{"compound": "hydroxylated α-Al₂O₃(0001) slab carrying 15.3 bridging OH groups per square nanometer of surface", "system": "C atom (bonded to 3 H and C; one of 2 alike) of intact adsorbed ZnEt2, 0.73 nm⁻² coverage", "method": "PBEsol ΔSCF on r2SCAN+rVV10 geometries", "remark": "its lab check passed, but had no case like this", "C 1s binding energy (referenced to the vacuum level of the adsorbate-free surface, calibrated to one measured line) [eV]": 288.93}
{"compound": "lanthanum disilicide (LaSi₂)", "space_group": "I4₁/amd", "system": "La-rich by 0.2 at.%", "method": "PBEsol + transition-state theory with r2SCAN vibrations", "remark": "the same calculation in r2SCAN missed its lab check on diffusion in compounds; leaves out a mechanism that could be faster; a lower path may exist", "E_a(Si, ∥ c, 300 °C) for net transport, non-tracer [eV]": 0.35, "log₁₀(D_c / cm² s⁻¹) for net Si transport at 100 °C (non-tracer)": -8.6, "log₁₀(D_c / cm² s⁻¹) for net Si transport at 300 °C (non-tracer)": -6.9, "log₁₀(D_c / cm² s⁻¹) for net Si transport at 400 °C (non-tracer)": -6.5}
{"compound": "cyclo[C(CCH)CHCHCHCH]* → cyclo[C(C)CHCHCHCH]* + CH* on the Mo(110) surface", "method": "harmonic transition-state theory on r2SCAN+rVV10//rev-vdW-DF2", "remark": "the same calculation in rev-vdW-DF2 missed its lab check on barriers", "log10(k_f/s⁻¹) at 200 °C": 2.0, "log10(k_f/s⁻¹) at 300 °C": 4.0, "log10(k_f/s⁻¹) at 400 °C": 5.4, "log10 k_b (s⁻¹ per site, unit coverages) at 300 °C": 1.9}
{"compound": "3C-SiC (F-43m) containing 1.5×10²¹ cm⁻³ of substitutional Ge_C (3.12% of the C sublattice)", "system": "regularly spaced neutral dopants, constrained to the pristine r2SCAN cell, no SO coupling", "method": "DFT (r2SCAN)", "remark": "not checked against measurements", "number of free carriers per dopant atom in the host bands": 0.00}